Computed values

fcc Pd (100) on hexagonal GaN (10-10) / r2SCAN+rVV10 / smallest cross-interface atomic separation 2.05 angstrom / interface dipole 0.132 eV
cubic PtP2 (110)/cubic CdS (110) heterojunction, coincidence cell 2 / r2SCAN+rVV10 with HSE06 band edges / valence band offset of PtP2 with respect to CdS 0.977 eV / conduction band offset of PtP2 with respect to CdS 0.624 eV
fcc Pb (111) on hexagonal Sc2O2S (0001) / r2SCAN+rVV10 (remark: this method failed a lab check: work of separation) / W_sep 0.432 J/m²
(11-26)-oriented NASICON-type AgHf2(PO4)3 surface / DFT-r2SCAN (remark: perhaps lowered by a distortion) / surface energy γ 1.10 J/m²
cubic BaZrO3 (100) on cubic Ge (110), coincidence cell 4 / r2SCAN+rVV10 / W_sep 0.694 J/m² / smallest cross-interface atomic separation 1.84 angstrom / interface dipole -1.14 eV
cubic HfN (100) on cubic HfC (100) / r2SCAN+rVV10 / W_sep 4.56 J/m² / smallest cross-interface atomic separation 2.22 angstrom / contact potential difference Φ(HfN) − Φ(HfC) -1.90 eV
I4/mmm Ba2SnO4(001) on I-4 InPS4(100) / r2SCAN+rVV10 / W_sep 0.241 J/m² / smallest cross-interface atomic separation 2.94 angstrom / interface dipole -0.875 eV
β-AlIn0.5Ga0.5O3/β-Al0.25In0.5Ga1.25O3 interface, strained to β-AlIn0.5Ga0.5O3 (001) / a dielectric-dependent hybrid with spin–orbit coupling / conduction band offset of β-Al0.25In0.5Ga1.25O3 with respect to β-AlIn0.5Ga0.5O3 -0.259 eV / calculated band gap of β-AlIn0.5Ga0.5O3 5.13 eV / calculated band gap of β-Al0.25In0.5Ga1.25O3 4.66 eV
hexagonal NbN (10-10) on columbite MgNb2O6 (100), coincidence cell 2 / r2SCAN+rVV10 (remark: this method failed a lab check: work of separation) / W_sep 0.844 J/m²
orthorhombic GaO2H (100) on rhombohedral RbNdSe2 (10-14) / r2SCAN+rVV10 / W_sep 0.621 J/m² / smallest cross-interface atomic separation 2.49 angstrom / interface dipole 0.528 eV
Al/InAlP2 (001) interface / DFT-r2SCAN / γ_int 0.803 J/m²
P-3m1 ZrTe2(0001) on P21/c La2SiO5(10-1) / r2SCAN+rVV10 with HSE06 band edges (remark: this method failed a lab check: a barrier's change between two metals on one substrate) / electron injection barrier 4.36 eV / hole injection barrier 1.88 eV